crystal; symmetry; functional; result
Ag₃PtSc₄; P4/mmm; PET-OMat-S (machine-learned potential); softest optical mode frequency at q = 0 (negative if unstable) 51.11 cm-1
BiIn₂Sb; P4̄m2; DFT-PBEsol; "softest optical mode frequency at q = 0 (negative if unstable) 26.21 cm-1; κL perpendicular to c at 300 K 4.588 W m⁻¹ K⁻¹"